Computed values

When dissociative electron capture by gaseous SnCl3(NC4H8) to give SnCl2(NC4H8) + Cl⁻ (ligand: pyrrolidino) is calculated with PBE0-D3(BJ)//ωB97X-D3(BJ) (remark: not checked against measurements), the thermodynamic threshold energy at 0 K is -0.45 eV.

We ran CCSD(T)//ωB97X-D3(BJ) on the gas-phase ion-pair formation e⁻ + GaMe3(AsH3) → GaMe3⁻ + AsH3⁺ + e⁻ (remark: not checked against measurements) and found that its thermodynamic threshold energy at 0 K is 10.03 eV.

We ran PBE0-D3(BJ)//ωB97X-D3(BJ) on the electron-impact fragmentation of SnCl(NH2)2 gas into the cation Sn(NH2)2⁺ and the atomic anion Cl⁻ (remark: not checked against measurements) and found that its thermodynamic threshold energy at 0 K is 7.01 eV.

We ran B2GP-PLYP-D3(BJ)//ωB97X-D3(BJ) on the gas-phase ion-pair formation e⁻ + AlH2(OiPr) → AlH2⁻ + OiPr⁺ (rearranged) + e⁻ (remark: not checked against measurements) and found that its thermodynamic threshold energy at 0 K is 9.71 eV.

When the gas-phase dissociative ionization e⁻ + GaMe2(StBu) → GaMe(StBu)⁺ + CH3 + 2 e⁻ is calculated with PBE0-D3(BJ)//ωB97X-D3(BJ) (remark: not checked against measurements), the thermodynamic threshold energy at 0 K is 9.10 eV.

When dissociative electron capture by gaseous InF2 to give InF + F⁻ is calculated with CCSD(T)//ωB97X-D3(BJ) (remark: not checked against measurements), the thermodynamic threshold energy at 0 K is -0.84 eV.

When dissociative electron capture by gaseous Rh(CO)(NH3) to form the Rh(CO)⁻ anion and neutral NH3 is calculated with r2SCAN-D4//ωB97X-D3(BJ) (remark: not checked against measurements), the thermodynamic threshold energy at 0 K is 0.01 eV.

When the gas-phase ion-pair formation e⁻ + CuCp(CNMe) → Cu(CNMe)⁺ + Cp⁻ + e⁻ (CNMe: methyl isocyanide) is calculated with B2GP-PLYP-D3(BJ)//ωB97X-D3(BJ) (remark: not checked against measurements), the thermodynamic threshold energy at 0 K is 7.55 eV.

When the dissociative attachment process e + C2H5Br → H + CH3CHBr⁻ in the gas phase (parent molecule: bromoethane) is calculated with ωB97M-V//ωB97X-D3(BJ) (remark: not checked against measurements), the thermodynamic threshold energy at 0 K is 3.43 eV.

When the gas-phase dissociative electron attachment e⁻ + BH2I → BHI⁻ + H is calculated with B2GP-PLYP-D3(BJ)//ωB97X-D3(BJ) (remark: not checked against measurements), the thermodynamic threshold energy at 0 K is 3.32 eV.

When the gas-phase dissociative electron attachment e⁻ + ZrCp(OH)2 → Zr(OH)2⁻ + Cp is calculated with PBE0-D3(BJ)//ωB97X-D3(BJ) (remark: not checked against measurements), the thermodynamic threshold energy at 0 K is 4.07 eV.

When the electron-induced dipolar dissociation of gaseous Sn(OH)4 into Sn(OH)3⁺ and OH⁻ is calculated with B2GP-PLYP-D3(BJ)//ωB97X-D3(BJ) (remark: not checked against measurements), the thermodynamic threshold energy at 0 K is 10.05 eV.

We ran ωB97M-V//ωB97X-D3(BJ) on the gas-phase dissociative ionization e⁻ + Ir(SiH3)(CO)3 → Ir(SiH3)(CO)2 + CO⁺ + 2 e⁻ (remark: not checked against measurements) and found that its thermodynamic threshold energy at 0 K is 15.95 eV.

When the electron-impact fragmentation of POCl3 gas into the cation PCl3⁺ and the atomic anion O⁻ is calculated with ωB97M-V//ωB97X-D3(BJ) (remark: not checked against measurements), the thermodynamic threshold energy at 0 K is 13.49 eV.

When the gas-phase dissociative electron attachment e⁻ + SnFCl → SnF⁻ + Cl is calculated with PBE0-D3(BJ)//ωB97X-D3(BJ) (remark: not checked against measurements), the thermodynamic threshold energy at 0 K is 2.87 eV.

We ran PBE0-D3(BJ)//ωB97X-D3(BJ) on the gas-phase dissociative electron attachment e⁻ + SiH2 → SiH⁻ + H (remark: not checked against measurements) and found that its thermodynamic threshold energy at 0 K is 1.74 eV.